a free-standing (100) film of 6 cation layers cut from polar orthorhombic (Pca21) HfO2, polar axis c, with 1 × (3 O replaced by 2 N) on each face per 25 Å² cell by r2SCAN+rVV10 (remark: not checked against measurements) -> surface stress f along the 5.01 Å cell axis (f > 0 for tension) -4.43 N/m, in-plane surface stress normal to the 5.01 Å lattice vector (positive = tensile) -3.59 N/m, absolute in-plane shear surface stress parallel to the 5.01 Å cell edge 3.10 N/m